DFT results

r2SCAN+U gives CuO$_{6}$V$_{2}$ in #2 an average volume per atom of 12.3 Å³/atom.
r²SCAN gives the (30-31) surface of CeNi4Zn in P-6m2 a surface energy of 1.72 J m⁻².